Calculated properties

Ag1 Cu1 Ni4 Sb1 Sn1 in I-4m2 / r2SCAN meta-GGA (remark: doubtful: it includes the strain energy of another functional's geometry) / excess enthalpy over a mechanical mixture of P4/mmm Ni4AgCuSn2 and P4/mmm Ni4AgCuSb2: -7.127 meV/atom